Calculated properties

compound  symmetry  system  method  remark  result
bare Mo(110)  -  band of the wag of CH2 bonded to two Mo and N (mixed with the rock of CH3 bonded to N; one mode per cell) at the reacting site after the step NMe2* → MeN=CH2* + H* (earlier: NMe2 is adsorbed alone), 1.1 nm² cell  r²SCAN+rVV10  the product may have lower forms  band composition (share of the assigned motion) 39 %
AlN(0001), with OH on three in four of the top Al atoms and H2O on the rest  -  Cl atom (bonded to Si; accepting 2 H bonds from O; one of 2 alike) of intact adsorbed SiCl4, coverage 1.00 per nm²  HSE06 ΔSCF on r²SCAN+rVV10 geometries  not checked against measurements; the slab has an unscreened polarization field; the surface is metastable, as it has a lower form; partly dissociated, with a bond stretched by over 18%; a bond of the surface opens  E<sub>B</sub>(Cl 2p3/2) − E<sub>B</sub>(Cl 2p3/2, Cl bonded to Si in SiCl<sub>4</sub> gas) -3.44 eV
rutile tin dioxide  -  Mg in an interstitial position (Mg<sub>i</sub>), net charge +2 e  DFT (PBEsol)  -  on-site spring constant k<sub>min</sub> of magnesium in the most compliant direction 5.2 eV/Å²; intermediate principal on-site spring constant k<sub>mid</sub> of magnesium 12.4 eV/Å²; on-site force constant of Mg along the stiffest direction 29.3 eV/Å²
clean platinum (111) surface  -  ordered monolayer of the alcohol C10H5F17O (R-OH → RO* + ½ H2, R = 1H,1H,2H,2H-perfluorodecyl)  optB88-vdW on rev-vdW-DF2 geometries  not checked against measurements; a small difference, which magnifies errors  ΔE<sub>rxn</sub> per additional molecule for a coverage change from 2.50 to 3.00 nm⁻² (exothermic if negative) -0.6 eV; ΔE<sub>rxn</sub> per additional molecule for a coverage change from 3.00 to 3.75 nm⁻² (exothermic if negative) -0.8 eV
gaseous GaMe2(NHMe)  -  name: dimethyl(methylamido)gallium  G0W0@ωB97X-D3(BJ)//ωB97X-D3(BJ)  not checked against measurements  ionisation energy of occupied level 8, counted from the highest, degenerate levels grouped 16.0 eV; ionisation energy of occupied level 9, counted from the highest, degenerate levels grouped 21.1 eV; ionisation energy of occupied level 10, counted from the highest, degenerate levels grouped 21.8 eV; ionisation energy of occupied level 11, counted from the highest, degenerate levels grouped 25.2 eV; ionisation energy of occupied level 12, counted from the highest, degenerate levels grouped 25.3 eV; ionisation energy of occupied level 13, counted from the highest, degenerate levels grouped 26.7 eV
sinoite (disilicon dinitride oxide)  -  Al–Al defect pair (Al<sub>Si</sub>–Al<sub>Si</sub>), charge 0, spin 1, about C1 symmetry, nucleus: Al with 1 O at 1.70 Å and 3 N at 1.81 to 1.87 Å, part of the defect, 1.87 Å from the atom with the most spin  PBEsol on HSE06 geometries  -  quadrupole coupling constant C<sub>Q</sub>(²⁷Al) 5.07 MHz; integrated spin magnetization in the atom's Voronoi volume -0.001 electrons
[Ga(C<sub>6</sub>H<sub>8</sub>N<sub>3</sub>O<sub>2</sub>)(H<sub>2</sub>O)<sub>3</sub>]²⁺ in aqueous solution  -  octahedral, singlet, ligand bound by 1 amine N, 1 carboxyl O and 1 ring N, protonated at ring N; ligand, in any protonation state: L-histidinate  ωB97M-V/SMD//B3LYP-D4 with no outer waters  -  HOMO energy -9.326 eV; E(LUMO) (may correspond to a diffuse state) 0.355 eV; implicit solvation energy -931.1 kJ mol⁻¹; μ about the COM 19.12 D
homogeneous gas reaction Sn(CH<sub>3</sub>)<sub>4</sub> + NH<sub>2</sub> → Sn(CH<sub>2</sub>)(CH<sub>3</sub>)<sub>3</sub> + NH<sub>3</sub> (abstraction route)  -  -  transition-state theory with Eckart tunneling on ωB97M-V//ωB97X-D3(BJ)  -  log10 of the per-collision reaction probability at 100 °C in the high-pressure limit -7.4; log10 of the per-collision reaction probability at 200 °C in the high-pressure limit -6.7; log10 of the per-collision reaction probability at 300 °C in the high-pressure limit -6.2; log10 of the per-collision reaction probability at 400 °C in the high-pressure limit -5.7
m-hafnia  -  Si–Ca defect pair (Si<sub>Hf</sub>–Ca<sub>Hf</sub>), charge -1, spin 1/2, about C1 symmetry, nucleus: Ca with 7 O at 2.19 to 2.78 Å, part of the defect, 2.78 Å from the atom with the most spin  PBEsol on HSE06 geometries  this charge is never the stable one; the isotropic part lacks core polarization  isotropic hyperfine coupling constant a<sub>iso</sub> of ⁴³Ca -1.79 MHz; anisotropic ⁴³Ca hyperfine constant b (A∥ = a + 2b) -0.47 MHz
V_O + N near the interface of amorphous SiO<sub>2</sub> on beta-Ga<sub>2</sub>O<sub>3</sub>(-201)  -  distance into β-Ga<sub>2</sub>O<sub>3</sub> from interface 1: 1.0 Å  hybrid DFT (HSE06)  one site in one model; not checked against measurements  E<sub>b</sub>(N) at constant q = 0 (vs. free N atom, E<sub>b</sub> > 0 means bound) 5.86 eV; binding energy (positive if bound) relative to a free N atom (Fermi level at mid-gap of β-Ga2O3) 3.16 eV; binding energy (positive if bound) relative to a free N atom (Fermi level at the CBM of β-Ga2O3) 8.40 eV
gallium zinc oxide (amorphous, 5 Ga per 1 Zn)  -  O atom (neighbours Ga at 1.84 Å (which has 4 O), Ga at 1.85 Å (5 O), Ga at 2.02 Å (4 O); 2.54 Å from the defect) at an O vacancy holding two H (charge 0; as two H on metals; the missing O was bonded to 2 Ga and 1 Zn; nearest metals Ga at 1.7 Å, Ga at 1.9 Å, Zn at 2.0 Å, Ga at 3.0 Å and Ga at 3.2 Å)  LAK on r²SCAN geometries  such values missed their lab check; a learned potential made the glass  ¹⁷O NMR quadrupolar coupling parameter C_Q 5.02 MHz; EFG asymmetry parameter η 0.16
diamond cubic Si  Fd-3m  Sn on Si's site next to Te on Si's site, in its lowest form at each charge  DFT (r2SCAN)  -  relaxation volume ΔV<sub>rel</sub> of the 0 charge state 21.8 Å³; dE_f/dε for biaxial strain in the (001) plane, tension positive, q = 0 -167 meV/%; lowest slope of formation energy vs. tensile strain among defect orientations, uniaxial stress along [110], charge 0 -103 meV/%; strain derivative of the defect formation energy for uniaxial stress along [110] (tensile strain positive), charge state 0, maximum over defect orientations -54 meV/%
bare Ru(0001)  -  band of the antisymmetric C-H stretch of CH3 bonded to three Ru (6 modes per cell) at the reacting site after the step AlMe2* → AlMe* + Me* (earlier: AlMe3 monomer dissociates at its bond to Me), 1.0 nm² cell  DFT (PBEsol)  one Me had left the Al atom beforehand, which the equation doesn't show; the product may have lower forms  ⟨d⟩ of the stretching bonds 1.134 Å
the aqueous cleavage of the Ge-O bond of Ge(OH)3-OGe(OH)3 (a cluster model of GeO2) by F⁻  -  1 further explicit water, etchant at 1 mol/L, associative path  ωB97M-V/SMD//B3LYP-D4  this method missed its lab check; with so few waters the separated reactants lie too high, so the etchant seems too reactive  electronic energy of the pre-reaction complex with respect to the separated reactants -96.5 kJ mol⁻¹; relative electronic energy of TS1 (Ge–F bond forming, separated reactants = 0) -87.6 kJ mol⁻¹; ΔE<sub>elec</sub> of the intermediate (adduct) vs. separated reactants -107.3 kJ mol⁻¹; ΔE<sub>elec</sub> of the Ge–O bond-breaking transition state TS2 vs. separated reactants -42.5 kJ mol⁻¹; electronic energy of the product complex relative to the isolated reactants -104.1 kJ mol⁻¹
water attack on the Si-O bond of Si(OH)<sub>2</sub>F-OH, assisted by H<sub>3</sub>PO<sub>4</sub>, in aqueous solution  -  3 additional explicit water molecules, 1 M etchant, associative mechanism  ωB97M-V/SMD//B3LYP-D4  this method missed its lab check  relative Gibbs energy of TS4 (Si-O bond breaking, 25 °C, separated reactants set to zero) 56.0 kJ mol⁻¹; ΔG of the product complex vs. separated reactants (25 °C) 16.1 kJ mol⁻¹
amorphous oxide with a metal composition of In:Ga:Zn = 2:3:1  -  O atom (bonded to 2 In and 2 Ga; 3.38 Å from the defect) at interstitial H (charge +1; as a hydroxyl; nearest metals Ga at 2.6 Å, Ga at 2.6 Å, In at 2.7 Å, Zn at 2.8 Å and Ga at 2.8 Å)  DFT (r2SCAN)  such values missed their lab check; a learned potential made the glass; includes a lasting rearrangement of the glass  ¹⁷O NMR quadrupolar coupling parameter C_Q -3.86 MHz; EFG asymmetry parameter η 0.50
nickel trialuminide  Pnma, orthorhombic  Fe3C type, c < a < b setting, sheared along [100] on (010) with all other stresses zero  DFT (PBEsol)  not checked against measurements  engineering shear strain γ at the ideal shear strength 21 %
beta-silicon nitride  -  H–Si defect pair (H<sub>i</sub>–Si<sub>N</sub>), N site in a shell of 3 Si, mean radius 1.73 Å, charge states +2 and +1 with net moments of 0 μB and 1 μB respectively, the +1 state being metastable  DD-r²SCAN  one charge is never the lowest (negative U); the pair isn't bound at some charges  (2+/+) thermodynamic transition level above the valence band edge 3.45 eV; (2+/+) thermodynamic transition level below the conduction band edge 3.50 eV
wurtzite gallium nitride  P6<sub>3</sub>mc, hexagonal  Ga-site Os (Os<sub>Ga</sub>), charge 0, spin 1/2, about Cs symmetry, nucleus: Ga with 4 N at 1.93 to 1.95 Å, 3.13 Å from the atom with the most spin, mean of 2 alike  PBEsol on HSE06 geometries  the isotropic part lacks core polarization  A<sub>iso</sub>(⁶⁹Ga) -18.8 MHz; ⁶⁹Ga anisotropic hyperfine parameter b (A∥ = a + 2b) 3.21 MHz
B/P co-doped amorphous silica (3 B and 2 P per 14 Si, Si<sub>28</sub>B<sub>6</sub>P<sub>4</sub>O<sub>75</sub> supercell)  -  reaction B-O + HBr → B-Br + H-O of one molecule with one B-O bond, for cleavage of one typical 1.36 Å bond between the B under attack (bound to 3 O) and the departing O (bound to 1 B and 1 Si, bond angle 137°)  transition-state theory on r²SCAN+rVV10  not checked against measurements; the glass is a bond-switching model; may be several orders of magnitude too high; the attacked bond doesn't fully break; no tunnelling or back reaction  log10 of the rate constant in s⁻¹ from the pre-reaction complex at 25 °C -3.9; log10 of the reaction rate per bond in s⁻¹ at 25 °C, in equilibrium with the gas at 1 bar -14.6
reaction SiH3CH3* → SiH2CH3* + H* on Si-terminated IrSi(011) (axes b < a < c) precovered with 4.4 PF3 per nm²  -  A = 1.57 nm²  harmonic transition-state theory on rev-vdW-DF2  this method missed its lab check on clean surfaces' barriers  log10 k<sub>f</sub>(200 °C) in s⁻¹ 8.9; log10 k<sub>f</sub>(300 °C) in s⁻¹ 9.2; log10 k<sub>f</sub>(400 °C) in s⁻¹ 9.4; log10 of the reverse rate constant in s⁻¹ at 300 °C, per site at unit coverages 5.9
RuO<sub>2</sub>/o-Hf<sub>0.5</sub>Zr<sub>0.5</sub>O<sub>2</sub>/RuO<sub>2</sub> stack in short circuit ((001)-oriented Pca2_1 film, O-terminated (100) electrodes)  -  8 cation planes thick, ordered alloy, rutile RuO2 strained to fit the film, abrupt single-domain model, polarization counted from cubic fluorite, with 1/2 O removed and 1/2 N added for each outermost cation at its top interface, polarized away from the top interface  r²SCAN+rVV10  not checked against measurements; an electrode reconstructed; sensitive to spin; sensitive to spin in the reference capacitor; the reference film became distorted at an interface  Δ(E<sub>CBM</sub> − E<sub>F</sub>) at the top interface relative to the stoichiometric termination -0.79 eV
niobium arsenide  I4<sub>1</sub>md, tetragonal  free-standing (112) nanofilm (thickness 1.13 nm), 10 atomic layers thick, inequivalent surfaces, Nb-terminated top covered by an ordered fluorine overlayer at 3.2 atoms nm⁻²  DFT (r2SCAN)  this method missed its lab check on elements' work functions; magnetic here, unlike the bulk, perhaps spuriously  average work function of the top and bottom surfaces 4.46 eV
reaction of adsorbed hfac with adsorbed N<sub>2</sub>H<sub>4</sub> to give adsorbed Hhfac and adsorbed NH<sub>2</sub>NH on Rh(100)  -  Hhfac: hexafluoroacetylacetone (enol), hfac: hexafluoroacetylacetonate  rev-vdW-DF2  this method missed its lab check; a lower minimum lies just before the saddle  E<sub>act</sub> vs. separately adsorbed reactants 0.11 eV
an N dangling bond (backed by three Al) with added F near the interface of Al2O3 on Al0.25Ga0.75N(0001)  -  1.3 Å into the Al0.25Ga0.75N from interface 2, the N face, (000-1), of Al0.25Ga0.75N against Al2O3  DFT (r2SCAN)  one site in one model; shallow levels aren't counted; a lower structure may be missing; the passivant doesn't stay bonded at the defect; the defect moves or rebonds away from this site  thermodynamically stable charge state for E<sub>F</sub> at the Al<sub>0.25</sub>Ga<sub>0.75</sub>N valence band maximum 0.00 e; equilibrium charge state with E<sub>F</sub> at the conduction band edge of Al<sub>0.25</sub>Ga<sub>0.75</sub>N -2 e
amorphous oxide with a metal composition of In:Ga:Zn = 2:1:3  -  O atom (bonded to 1 In and 3 Zn; 3.45 Å from the defect) at interstitial H (charge +1; as a hydroxyl; nearest metals Ga at 2.4 Å, In at 2.5 Å, Zn at 2.6 Å, Zn at 2.7 Å and In at 3.2 Å)  DFT (r2SCAN)  such values missed their lab check; a learned potential made the glass; includes a lasting rearrangement of the glass  ¹⁷O NMR quadrupolar coupling parameter C_Q 2.92 MHz; EFG asymmetry parameter η 0.86
bulk CaF2  Fm-3m  etch reaction CaF2(s) + 2 HBr(g) → CaBr2(g) + 2 HF(g)  r²SCAN+rVV10  -  ΔE<sub>overall</sub> per atom removed 3.96 eV
tellurium-doped diamond (Fd-3m, 3.12% of C sites substituted, 5.5×10²¹ cm⁻³)  -  periodic doping, neutral charge state, lattice vectors held at pristine r2SCAN values, 3m symmetry at the dopant, SOC off  DFT (r2SCAN)  not checked against measurements; another form is close in energy, and other methods may prefer it; its carriers are neither clearly free nor bound  calculated in-gap impurity band centroid above the valence band edge 3.59 eV; calculated offset from the valence band maximum to the bottom of the in-gap dopant band 2.88 eV; calculated energy above the VBM of the top of the impurity band in the bandgap 3.91 eV; degree of filling of the impurity band in the forbidden gap 97 %; percentage tellurium character of the dopant-induced band in the gap 35 %; contribution from the neighbours of Te to the impurity band in the band gap 32 %
gaseous Al(SiMe3)Cl2  -  name: dichloro(trimethylsilyl)aluminium  binary-encounter-Bethe (BEB) theory on G0W0 levels//ωB97X-D3(BJ)  not checked against measurements  electron-impact ionization rate constant (Maxwellian EEDF, T<sub>e</sub> = 2 eV) 5.1e-16 m³/s; electron-impact ionization rate constant (Maxwellian EEDF, T<sub>e</sub> = 3 eV) 4.6e-15 m³/s; electron-impact ionization rate constant (Maxwellian EEDF, T<sub>e</sub> = 5 eV) 3.2e-14 m³/s; electron-impact ionization rate constant (Maxwellian EEDF, T<sub>e</sub> = 10 eV) 1.7e-13 m³/s
cluster of 5 tin atoms on the bare (001) face of C54 TiSi<sub>2</sub>  -  putative global minimum, unreacted with the surface  RPBE  the same calculation in r2SCAN+rVV10 missed its lab check; rests on an intact structure that is metastable against reacting with the surface; the thin slab distorts; the surface is metastable, as it has a lower form  energy gain per atom on clustering of isolated adatoms (positive if clustering is favourable) -0.08 eV; detachment energy of one atom to an isolated adatom 0.00 eV; per-atom atomization energy of the supported cluster, to free atoms and the bare surface 3.24 eV; E<sub>frag</sub> (3 + 2 atoms, fragments adsorbed) 0.00 eV
gallium zinc oxide (amorphous, 2 Ga per 1 Zn)  -  Zn atom (bonded to 5 O at 1.93 to 2.46 Å), quenched, defect-free, sample ID 7  r²SCAN with semicore states  such values missed their lab check; a learned potential made the glass  ⁶⁷Zn quadrupolar coupling constant C_Q -15.9 MHz
atomic F adsorbate on the Al termination of Al<sub>3</sub>Ti(110) after preadsorption of C to an areal density of 10.7 atoms/nm²  -  A = 1.4 nm²  r²SCAN+rVV10//rev-vdW-DF2  the same calculation in rev-vdW-DF2 missed its lab check on clean surfaces; the surface itself rearranges; the layer rearranges into a lower form than its reference; the layer has a lower arrangement that the search missed; may include a further rebuilding of the surface  ΔE<sub>ads</sub> (negative for stable adsorption) -6.40 eV